anatase TiO₂(101) after fluorination to 10.3 F nm⁻², reaction Ti* + 4 F* + Hhfac(g) → Ti vacancy + TiF3(hfac)(g) + HF(g) at a top Ti atom (originally bonded to 4 O and 2 F), 1.16 nm² cell / RPBE//r2SCAN+rVV10 (remark: r2SCAN+rVV10 missed its lab check on which materials etch) / overall reaction energy, normalized per atom removed: 1.64 eV